- TiMoS$_{2}$Te$_{2}$ (P3m1), +1.5% shear deformation between [11$\bar{2}$0] and [0001]: rVV10 computed energy band gap 0.0 eV
- TiSnO$_{4}$ (Cmmm): HSE06 computed energy band gap 3.5 eV